Task: estimate the PET-OMAD-S (machine-learned potential) result for Ag1 Bi1 Br2 Cs1 I4 K1 (I$\bar{4}$m2).
Answer: average volume per atom 39.5 A^3/atom

Q: What does hybrid DFT (HSE06) give for a (001) film of LaSb (about 13 Å thick, with Sc for the outermost La)?
A: The computed band-gap energy is 0.00 eV.